DFT results

We ran HSE06 on r2SCAN geometries on nitrogen replacing carbon at the silicon core of the Lomer edge dislocation in SiC in F-43m, #216 (Burgers vector 1/2⟨110⟩, line along ⟨110⟩, glide plane (001), core structure: 5/7 ring, one defect per 12.3 Å of line) (remark: the same calculation in r2SCAN missed its lab check in Si; the crystal between the cell's cores is strongly sheared) and found that its binding energy to the dislocation (positive = attractive) at a Fermi level 0.34 eV above the VBM is 0.62 eV and its binding energy to the dislocation (positive = attractive) at a Fermi level 2.18 eV above the VBM is 0.62 eV. When Si-site Pb impurity at the Frank partial bounding an extrinsic stacking fault in Si in Fd-3m, #227 (Burgers vector 1/3⟨111⟩, line along ⟨110⟩, fault plane (111), core structure: 5/7 ring, with every atom fourfold, one defect per 15.4 Å of line) is calculated with HSE06 on r2SCAN geometries (remark: the same calculation in r2SCAN missed its lab check), the binding energy to the dislocation (positive = attractive) at a Fermi level 0.19 eV above the VBM is 0.86 eV and the binding energy to the dislocation (positive = attractive) at a Fermi level 0.8 eV above the VBM is 0.86 eV.